When Pt4La3Ca3 in Amm2 is calculated with r2SCAN meta-GGA, the spectral position of the reflectivity minimum is 470 nm and the reflectivity at the dip is 38 %.

When SnGaMgSc in Pmmm is calculated with r2SCAN meta-GGA, the density of states at the Fermi level with spin-orbit coupling is 0.40 per eV per atom.

When HfPu3Tl3S8 in R-3m is calculated with r2SCAN+rVV10, the largest sphere-integrated spin magnetisation is 4.71 μB.

We ran r2SCAN+U on Na2NpO4 in Pbam and found that its largest sphere-integrated spin magnetisation is 0.92 μB and its energy of the lowest competing magnetic order relative to the lowest altermagnetic order is -5.2 meV per magnetic atom.

We ran r2SCAN meta-GGA on InPd12Sb3 in P4/mmm and found that its interband ε_2 at 0.5 eV is 39, its interband ε_2 at 0.75 eV is 29, its interband ε_2 at 1 eV is 38, its interband ε_2 at 1.25 eV is 40, its interband ε_2 at 1.5 eV is 44 and its interband ε_2 at 2 eV is 33.

When CrLi2Cl4 in C2/c is calculated with r2SCAN+U, the average volume of lithium atoms by Bader partitioning is 3.7 Å³, the average volume of chromium atoms by Bader partitioning is 11.8 Å³ and the average volume of chlorine atoms by Bader partitioning is 31.0 Å³.

We ran r2SCAN+rVV10 on Bi6Y5Ba in C2/m and found that its average volume of barium atoms by Bader partitioning is 26.9 Å³, its average volume of yttrium atoms by Bader partitioning is 18.1 Å³ and its average volume of bismuth atoms by Bader partitioning is 46.6 Å³.

When PtBi4 in C2/c is calculated with r2SCAN+rVV10, the absorption cross section per unit volume of a small sphere in water from 400 to 700 nm is 12 μm²/μm³ and the absorption cross section per unit volume of a small sphere in water from 700 to 1350 nm is 3.9 μm²/μm³.

When cobalt(III) phosphate (CoPO4) in Pna21 is calculated with r2SCAN+U, the hole effective mass along the c axis is 7.3 m_e, the m_h* along a is 10 m_e and the m_h* along b is 12 m_e.

We ran r2SCAN with spin–orbit coupling on C12H12Cl4N2O4 in C2/c and found that its valence-band spin splitting is 0.00 meV, its coefficient α of the SOC-induced valence-band spin splitting is 0.00 eV Å, its energy separation of the spin-split conduction bands is 0.00 meV and its spin-splitting coefficient α_CB is 0.00 eV Å.

We ran r2SCAN meta-GGA on ordered CaIn0.5Ga0.5 in P4/mmm and found that its In 5s orbital occupancy per atom is 1.5, its indium 5s band centre (filled states only, Fermi level at zero) is -5.30 eV, its In 5p orbital occupancy per atom is 2.7, its indium 5p band centre (filled states only, Fermi level at zero) is -1.62 eV, its Ga 4s orbital occupancy per atom is 1.6 and its gallium 4s band centre (filled states only, Fermi level at zero) is -5.90 eV.

We ran r2SCAN+rVV10 on BaPbSn2Cl8 in P-1 and found that its Sn–Cl nearest-neighbor distance is 2.59 angstrom, its Pb–Cl nearest-neighbor distance is 2.88 angstrom and its Ba–Cl nearest-neighbor distance is 3.04 angstrom.